Simulation summary

| Compound | Symmetry | Theory | Remark | Mixing enthalpy with respect to R3 In2GaAlO6 and R3 Sc2GaAlO6 [meV atom⁻¹] |
|---|---|---|---|---|
| Al1 Ga1 In1 O6 Sc1 | R3, rhombohedral | revPBE | doubtful: it includes the strain energy of another functional's geometry | 1.790 |